First-principles data

With DFT-PBEsol, we obtain for Ba2Bi2O2S3 [C2/m] (-2.25% biaxial strain in the (100) plane) (remark: without LO-TO splitting) a highest zone-center phonon of 549 cm⁻¹.

With HSE12s, we obtain for MgScInZn [Pmmm] (remark: without LO-TO splitting) a highest zone-center phonon of 266 cm⁻¹.

With PET-MAD-S 1.6+D3(BJ) (machine-learned potential), we obtain for ZrSnSSe3 [P3m1] (at 2 GPa) (remark: without LO-TO splitting) a highest zone-center phonon of 310 cm⁻¹.

With rVV10, we obtain for Se1 Te1 W1 [C2/m] ((100) in-plane biaxial strain of -3%) (remark: without LO-TO splitting) a highest zone-center phonon of 279 cm⁻¹.

With DFT-PBEsol, we obtain for stannite Cu2CdSiTe4 [I-42m] (+0.5% biaxial strain in the (001) plane) (remark: without LO-TO splitting) a highest zone-center phonon of 347 cm⁻¹.

Calculations on Pt3Ni2Au [P4/mmm] (at 10 GPa) with DFT-HSE06 (remark: doubtful; without LO-TO splitting) yield a highest zone-center phonon of 271 cm⁻¹.

With CHGNet 0.3.0 (machine-learned potential), we obtain for F6 Li1 Ru1 [P312] (under biaxial strain of +3% in the (11-20) plane, other dimensions fixed) (remark: without LO-TO splitting) a highest zone-center phonon of 591 cm⁻¹.

With PET-MAD-S 1.6 (machine-learned potential), we obtain for Al2 As1 In2 Sb3 [R3m] (remark: without LO-TO splitting) a highest zone-center phonon of 352 cm⁻¹.

With SG4, we obtain for Cd2 Hg1 Mg1 Te4 [P-42m] (at p = 2 GPa) (remark: without LO-TO splitting) a highest zone-center phonon of 268 cm⁻¹.

With DFT-r2SCAN, we obtain for As2 B4 P1 Sb1 [R3m] (under biaxial strain of +1% in the (11-20) plane, other dimensions fixed) (remark: without LO-TO splitting) a highest zone-center phonon of 760 cm⁻¹.

Calculations on Al2 In1 N6 Sc2 Y1 [Cm] (applied [001]–[010] shear of +3%) with DFT-r2SCAN (remark: without LO-TO splitting) yield a highest zone-center phonon of 689 cm⁻¹.

Calculations on Cl2 F1 Rb1 [P4/mmm] with DFT-PBEsol (remark: without LO-TO splitting) yield a highest zone-center phonon of 442 cm⁻¹.